crystal; space group; system; method; calculated smallest direct gap [eV]
CsRbH2; P4/mmm; +1.2% biaxial strain in the (110) plane; GW (G0W0 from PBE); 4.813